Computed values

| Compound | Symmetry | System | Theory | Result |
|---|---|---|---|---|
| Sn2Au7Rb4 | R-3m, No. 166 | - | GGA-PBEsol | formation enthalpy -0.29 eV atom⁻¹ |
| K2NiF4-type MgRb2F4 | - | Au_Mg defect, 1 out of 5 | GGA-PBEsol | ΔE_sub 8.95 eV |